Simulation summary

compound; case; method; remark; ¹⁷O QCC (C_Q) [MHz]
am-InGaZnO4; "O atom (bonded to 2 Ga and 2 Zn; 3.25 Å from the defect) at interstitial H (charge -1; as a hydroxyl; nearest metals Ga at 2.3 Å, Ga at 2.4 Å, Ga at 2.7 Å, Zn at 2.7 Å and Zn at 2.7 Å)"; LAK on r2SCAN geometries; "such values missed their lab check; a learned potential made the glass; the structure isn't a minimum in HSE06; it may ionize in a larger cell; metals trap two of the electrons, and in HSE06 such forms are almost never as stable as charge +1; includes a lasting rearrangement of the glass"; -3.12